Cu3Au-type CrPt3, under biaxial strain of +2.25% in the (110) plane, other dimensions fixed by r²SCAN -> lowest zone-center optical phonon frequency (negative if imaginary) 104.0 1/cm